Calculated properties

At the HSEsol level, the (10-10) surface plane of hexagonal SrMgAl<sub>4</sub> in P6/mmm (16.1-Å-thick slab) (remark: doubtful: it includes the strain energy of another functional's geometry) shows a surface energy σ of 1.15 J/m2.

According to HISS, Na3Sr2CaSb2Bi in Amm2 has an electron effective mass of 0.17 m₀.

According to rev-vdW-DF2, a neutral F interstitial defect in trigonal Li<sub>2</sub>HfBr<sub>6</sub> in P-31m (27-atom simulation cell) has a maximum host-atom displacement of 1.041 Å.

According to AM05, a Ca atom occupying an Y lattice site (17-fold site) in monoclinic Y<sub>3</sub>Ag<sub>3</sub>Ga<sub>8</sub> in C2/m (1-in-6 replacement) (remark: doubtful: it includes the strain energy of another functional's geometry) has a substitutional energy of 0.34 eV.

At the r²SCAN+rVV10 level, Ti3NiAgAl in I4/mmm shows a density of states within about 0.4 eV of the Fermi energy of 0.974 states/eV per atom.

According to GGA-PBEsol, an In atom occupying a Ge lattice site in tetragonal ZrCuGe in I4/mmm (1-in-10 replacement) has a density of states within about 0.4 eV of the Fermi energy of 0.389 states/eV per atom.

According to HSE, the (100) surface plane of orthorhombic CaHOF in Pmn2<sub>1</sub> (10.6-Å-thick slab) has a theoretical E<sub>g</sub> of 5.79 eV.

According to MACE-MPA-0 (machine-learned potential), tetragonal La<sub>4</sub>Al<sub>3</sub>FeC<sub>4</sub>N<sub>4</sub> in I-42m has an elastic Debye temperature θ<sub>D</sub> of 433.6 K.

At the r²SCAN+rVV10 level, a neutral vacancy on the Ge sublattice (next to 1 Si and 3 Sn) in trigonal SnSiGe<sub>2</sub> in P3m1 (32-atom simulation cell) shows a density of states within about 0.4 eV of the Fermi energy of 0.216 states/eV per atom.

At the GLLB-SC level, Ga2Te2Se in Cc shows a harmonic mean of the directional hole effective masses of 0.364 m₀.

According to GGA-PBEsol, a (100)-oriented surface of ErRu2Si2 in I4/mmm, No. 139 (6.2 Å film) has a work function φ of 4.35 eV.

According to GGA-PBEsol, a neutral vacancy on the Ba sublattice (13-fold site) in triclinic Ba<sub>5</sub>Bi<sub>2</sub>P in P-1 (32-atom supercell, referenced to the pure elements) has a ΔE<sub>f</sub> of 0.75 eV.